Computed values

Compound  Space group  Theory  Remark  Result
ScPtAu  I4mm  hybrid DFT (HSE06)  -  G$_{VRH}$ 46.71 GPa; E$_{VRH}$ 126.2 GPa; elastic stiffness c11 166.9 GPa; elastic stiffness c12 137.4 GPa; elastic stiffness c13 110.0 GPa; elastic stiffness c33 219.4 GPa
SnPb$_4$Te$_5$  Immm  SevenNet-l3i5 (machine-learned potential)  -  G$_{VRH}$ 21.71 GPa; E$_{VRH}$ 54.93 GPa; polycrystalline Poisson's ratio ν (Hill average) 0.265; isotropic aggregate V$_P$ 3.001 km s⁻¹; polycrystalline transverse sound velocity 1.697 km s⁻¹; Debye temperature from elastic constants 171.9 K
AlScAgLiSe$_4$  I$\bar{4}$  DFT (r2SCAN)  -  G$_{VRH}$ 12.57 GPa; E$_{VRH}$ 34.41 GPa; elastic stiffness c11 54.83 GPa; elastic stiffness c12 39.10 GPa; elastic stiffness c13 38.03 GPa; elastic stiffness c33 53.25 GPa
Co$_8$Mo  I4/mmm  DFT (r2SCAN)  doubtful  G$_{VRH}$ 94.74 GPa; E$_{VRH}$ 244.9 GPa; elastic stiffness c11 363.1 GPa; elastic stiffness c12 66.15 GPa; elastic stiffness c13 162.4 GPa; elastic stiffness c33 260.8 GPa
Au2Sn3  P63/mmc  PET-MAD-S 1.6 (machine-learned potential)  -  G$_{VRH}$ 16.25 GPa; E$_{VRH}$ 45.63 GPa; elastic stiffness c11 101.4 GPa; elastic stiffness c12 67.02 GPa; elastic stiffness c13 66.65 GPa; elastic stiffness c33 112.5 GPa
calcium metaniobate  C2/m  DFT-PBEsol  -  G$_{VRH}$ 49.65 GPa; E$_{VRH}$ 127.8 GPa; polycrystalline Poisson's ratio ν (Hill average) 0.287; isotropic aggregate V$_P$ 6.177 km s⁻¹; polycrystalline transverse sound velocity 3.376 km s⁻¹
Ru$_5$Cr  Cm  PET-OMat-S (machine-learned potential)  -  G$_{VRH}$ 154.6 GPa; E$_{VRH}$ 391.1 GPa; polycrystalline Poisson's ratio ν (Hill average) 0.265; isotropic aggregate V$_P$ 6.496 km s⁻¹; polycrystalline transverse sound velocity 3.673 km s⁻¹; Debye temperature from elastic constants 511.3 K
PtPd$_5$Ge$_3$  Amm2  PET-OMat-S (machine-learned potential)  -  G$_{VRH}$ 36.36 GPa; E$_{VRH}$ 101.0 GPa; maximum phonon frequency at Γ (simulation cell) 230.6 cm^-1; Pt$_2$Ge–Pd$_2$Ge mixing energy (P$\bar{6}$2m endmembers as reference) -18.05 meV atom⁻¹; polycrystalline Poisson's ratio ν (Hill average) 0.389; isotropic aggregate V$_P$ 4.222 km s⁻¹